With HSE06 at r²SCAN's lattice, we obtain for a defect pair of a substitutional boron impurity at the gallium site and a hydrogen interstitial (B_Ga–H_i) in GaAs (charge 0, C3v symmetry, local vibrational mode: the highest of 4, mainly a stretch of B-H) an ω_harm (64-site cell, 1 k-point) of 2082 1/cm. With RPBE at r²SCAN's lattice, we obtain for a defect pair of a substitutional titanium impurity at the aluminum site and a hydrogen interstitial (Ti_Al–H_i) in AlN (charge 0, Cs symmetry, local vibrational mode: the 3rd highest of 3) a wave number within the harmonic approximation of 1240 1/cm. Calculations on the band of the rock of CH3 bonded to Si (the lower in wavenumber of 2 such; 2 modes per cell) at the reacting site after the step C-H* + SiMe3(NMe2) → C-SiMe3* + HNMe2 on diamond(111), with one H on each top C atom (0.9 nm² cell) with r²SCAN+rVV10 (remark: the product may have lower forms) yield a harmonic band position averaged over modes with intensities as weights of 778 1/cm. Calculations on a defect pair of a substitutional boron impurity at the silicon site and a substitutional hafnium impurity at the silicon site (BSi–HfSi) in beta-Si3N4 (charge -1, C1 but nearly Cs symmetry, local vibrational mode: the highest of 3, in a phonon gap) with RPBE at r²SCAN's lattice (remark: its lab check passed, but had no case like this) yield a wave number within the harmonic approximation of 835 1/cm. Calculations on a defect pair of a substitutional nitrogen impurity at the sulfur site and a substitutional tantalum impurity at the molybdenum site (NS–TaMo) in 2H-MoS2 (2H polytype, at the measured lattice, charge 0, Cs symmetry, local vibrational mode: the highest of 4, mainly a stretch of Ta-N) with DFT (PBEsol) yield a wave number within the harmonic approximation of 607 1/cm. With ωB97X-D3(BJ), we obtain for gaseous ZrOI (name: iodooxozirconium) a harmonic frequency 1 of 3 (lowest to highest) of 136 1/cm, a harmonic frequency 2 of 3 (lowest to highest) of 251 1/cm and a harmonic frequency 3 of 3 (lowest to highest) of 998 1/cm. Calculations on the band of the twist of SiH2 bonded to Cl and O (mixed with the bend of OH bonded to two Al; one mode per cell) at the reacting site after the step O-H* + SiH2Cl2 → O-SiH2Cl* + HCl on hydroxyl-covered (0001) face of alpha-Al2O3 with 15.3 bridged OH groups/nm² (cell area 1.4 nm²) with rev-vdW-DF2 (remark: such values missed their lab check in r2SCAN+rVV10; the product may have lower forms) yield a wave number (harmonic) of 805 1/cm. Calculations on a defect pair of a substitutional scandium impurity at the silicon site and a native carbon interstitial (Sc_Si–C_i) in 4H-SiC (space group P63mc) (4H polytype, charge -1, Cs symmetry, local vibrational mode: the highest of 3, mainly a stretch of C-C) with HSE06 at r²SCAN's lattice yield a wave number within the harmonic approximation of 1539 1/cm. With RPBE at r²SCAN's lattice, we obtain for a defect pair of a substitutional nitrogen impurity at the oxygen site and a hydrogen interstitial (N_O–H_i) in α-quartz SiO2 (space group P3221) (charge +1, C1 symmetry, local vibrational mode: the only one, mainly a stretch of N-H) a wave number within the harmonic approximation of 3323 1/cm. Calculations on a defect pair of a substitutional fluorine impurity at the oxygen site and a missing hafnium atom (FO–VHf) in hafnon (HfSiO4) (charge -3, Cs symmetry, local vibrational mode: the only one, mainly a stretch of Si-F, in a phonon gap) with HSE06 at r²SCAN's lattice (remark: its lab check passed, but had no case like this) yield a wave number within the harmonic approximation of 838 1/cm. With DFT (PBEsol), we obtain for the band of the Si-H stretch of SiH bonded to three Si (2 modes per cell) at the reacting site after the step SiH2Cl* → SiH* + HCl(g) (at two bonded surface atoms (Si-SiH2Cl and Si-H)) on otherwise H-terminated Si(110) (cell area 1.3 nm²) (remark: the product may have lower forms) a harmonic band position averaged over modes with intensities as weights of 2079 1/cm. Calculations on the band of the Ge-S stretch of SH bonded to Ge (mixed with the motion of the slab's own bonds; 4 modes per cell) on Ge(100)-(2×1) surface made up of H–Ge–Ge–SH dimers with all SH groups on one side of the row (cell area 1.3 nm²) with DFT (PBEsol) yield a harmonic band position averaged over modes with intensities as weights of 375 1/cm. With HSE06 at r²SCAN's lattice, we obtain for O on N's site next to interstitial H in wurtzite GaN (space group P63mc) (charge 0, Cs symmetry, local vibrational mode: the 2nd highest of 4) a wave number within the harmonic approximation of 1275 1/cm. Calculations on gaseous CrO3⁻ (doublet, anion of: chromium trioxide) with ωB97X-D3(BJ) yield a harmonic frequency 1 of 6 (lowest to highest) of 141 1/cm, a harmonic frequency 2 of 6 (lowest to highest) of 350 1/cm, a harmonic frequency 3 of 6 (lowest to highest) of 353 1/cm, a harmonic frequency 4 of 6 (lowest to highest) of 952 1/cm, a harmonic frequency 5 of 6 (lowest to highest) of 1021 1/cm and a harmonic frequency 6 of 6 (lowest to highest) of 1021 1/cm. With r²SCAN+rVV10, we obtain for the band of the symmetric C-H stretch of CH2 bonded to C and S (one mode per cell) at the reacting site after the step EtSH → SEt* + H* (EtSH dissociates at a bond to H) on clean Ru(0001) (cell area 1.0 nm²) (remark: such values missed their lab check in r2SCAN+rVV10; the product may have lower forms) a wave number (harmonic) of 3039 1/cm, a 0→1 transition wavenumber (Morse oscillator estimate) of 2909 1/cm and a harmonic frequency ω of the deuterated analog (D for H) of 2207 1/cm. With ωB97X-D3(BJ), we obtain for gaseous LuCl3⁻ (doublet, anion of: lutetium trichloride) a harmonic frequency 1 of 6 (lowest to highest) of 66 1/cm, a harmonic frequency 2 of 6 (lowest to highest) of 70 1/cm, a harmonic frequency 3 of 6 (lowest to highest) of 76 1/cm, a harmonic frequency 4 of 6 (lowest to highest) of 299 1/cm, a harmonic frequency 5 of 6 (lowest to highest) of 304 1/cm and a harmonic frequency 6 of 6 (lowest to highest) of 305 1/cm. With RPBE at r²SCAN's lattice, we obtain for a substitutional phosphorus impurity at the zinc site (PZn) in ZnO (charge +3, C3v symmetry, local vibrational mode: the 3rd highest of 3 found about its light atoms, mostly of atoms other than the defect's P) (remark: its lab check passed, but had no case like this; further local modes may be missing) a wave number within the harmonic approximation of 843 1/cm. Calculations on gaseous SiHF⁺ (doublet, cation of: fluorosilylene) with ωB97X-D3(BJ) yield a harmonic frequency 1 of 3 (lowest to highest) of 672 1/cm, a harmonic frequency 2 of 3 (lowest to highest) of 1035 1/cm and a harmonic frequency 3 of 3 (lowest to highest) of 2019 1/cm. Calculations on a substitutional carbon impurity at the oxygen site (CO) in m-HfO2 (charge +4, at a 3-fold site of O, C1 symmetry, local vibrational mode: the highest of 3, mainly a stretch of O-C) with RPBE at r²SCAN's lattice (remark: its lab check passed, but had no case like this) yield a wave number within the harmonic approximation of 1285 1/cm. Calculations on a defect pair of a substitutional carbon impurity at the oxygen site and a substitutional niobium impurity at the zirconium site (CO–NbZr) in monoclinic ZrO2 (space group P21/c) (charge -1, at a 4-fold site of O, C1 symmetry, local vibrational mode: the only one, mainly a stretch of Nb-C) with r2SCAN meta-GGA (remark: its lab check passed, but had no case like this) yield a wave number within the harmonic approximation of 888 1/cm and a harmonic wavenumber ν̃ with the defect's carbon-12 atom replaced by carbon-13 of 860 1/cm. With DFT (PBEsol), we obtain for the band of the Si-H stretch of SiH bonded to two Ge and Si (mixed with the Si-H stretch of SiH bonded to three Ge; 2 modes per cell) at the reacting site before the step Si-H* + Hf(NMe2)4 → Si-Hf(NMe2)3* + HNMe2 on Si0.5Ge0.5(100)-(2×1) with the single dangling bond of every dimer atom passivated by H (cell area 1.2 nm²) (remark: one random arrangement of the alloy) a harmonic band position averaged over modes with intensities as weights of 2094 1/cm. With r2SCAN meta-GGA, we obtain for a defect pair of a substitutional aluminum impurity at the yttrium site and a substitutional silicon impurity at the yttrium site (AlY–SiY) in cubic Y2O3 (charge -1, C1 symmetry, local vibrational mode: the 3rd highest of 5 found about its light atoms, mainly a stretch of O-Al) (remark: its lab check passed, but had no case like this; the structure may be metastable in r2SCAN) a wave number within the harmonic approximation of 671 1/cm. Calculations on the band of the antisymmetric Si-H stretch of SiH2 bonded to Si (one mode per cell) at the reacting site after the step Si2H6(g) → Si2H5* + H* (at the two atoms of one dimer (bare Si and bare Si)) on clean Si0.75Ge0.25(001)-2×1 (cell area 2.4 nm²) with DFT (PBEsol) (remark: the product may have lower forms) yield a wave number (harmonic) of 2133 1/cm. Calculations on gaseous GaF3⁻ (doublet, anion of: gallium trifluoride) with ωB97X-D3(BJ) yield a harmonic frequency 1 of 6 (lowest to highest) of 176 1/cm, a harmonic frequency 2 of 6 (lowest to highest) of 178 1/cm, a harmonic frequency 3 of 6 (lowest to highest) of 225 1/cm, a harmonic frequency 4 of 6 (lowest to highest) of 551 1/cm, a harmonic frequency 5 of 6 (lowest to highest) of 560 1/cm and a harmonic frequency 6 of 6 (lowest to highest) of 561 1/cm.